DFT results

[r²SCAN+rVV10] In₄MgS₇ (P3̄m1): mean Bader atomic volume of magnesium = 5.9 Å³, mean Bader atomic volume of indium = 15.4 Å³, mean Bader atomic volume of sulfur = 27.5 Å³
[r²SCAN+U+rVV10] cesium chromium trichloride (C2/c): first-order pressure coefficient of the electronic gap = -74.9 meV/GPa, calculated volume deformation potential of the band gap aV = 1.44 eV, calculated dE_g^dir/d ln V = 1.22 eV, fractional change in magnetic moment per fractional change in volume = 0.08, bulk modulus B = 19.3 GPa
[r²SCAN+rVV10] ScCsCl₂F₂ (P4/mmm): mean Bader atomic volume of cesium = 34.1 Å³, mean Bader atomic volume of scandium = 8.7 Å³, mean Bader atomic volume of chlorine = 32.4 Å³, mean Bader atomic volume of fluorine = 16.6 Å³
[HSE06 hybrid DFT] PaAc₂CeN₄ (P2/m): calculated bandgap = 0.00 eV